Computed values

According to r2SCAN, trigonal Ga2Au2YSr (space group P-3m1) has a B0 of 68 GPa.